Simulation summary

When the dissociation of TiCl3Br into TiCl3 and Br in the gas phase is calculated with PBE0-D3(BJ)//ωB97X-D3(BJ) (remark: not checked against measurements), the bond dissociation energy at 0 K is 3.14 eV.